## ZrAuZn2(110) surface (space group Cmcm)
RPBE results
adsorption energy of N by RPBE: -0.44 eV